Within PBEsol ΔSCF on HSE06 geometries, an Al atom (bonded to 3 O at 1.75 to 1.81 Å and 1 In at 2.89 Å; 1.6 Å from the defect's centre; 0.3 Å into the amorphous Al2O3 from the interface) at an O vacancy (charge 0; 0.6 Å into the amorphous In3GaZn2O8 from the interface) in a stack of amorphous Al2O3 on amorphous In3GaZn2O8 (remark: atoms' shifts narrowly missed their lab check; one small model of the interface; the frozen core made Al's shifts 12% off in test molecules) is found to have an Al 2p core-level shift with respect to the mean binding energy in the interior of a-Al2O3 without the defect of -0.44 eV, an initial-state contribution to the Al 2p core-level shift relative to the mean line position inside defect-free amorphous Al2O3 of 0.49 eV and a total minus initial-state Al 2p BE shift, both measured from the mean line inside the amorphous Al2O3 with the defect absent of -0.93 eV.